According to hybrid DFT (HSE06), Na2MgSi [P63/mmc, no. 194] has a calculated least direct gap of 0.59 eV. According to hybrid DFT (HSE06), Ce7Y2Pt2Pa2O24 [Cm, no. 8] has a calculated least direct gap of 2.24 eV.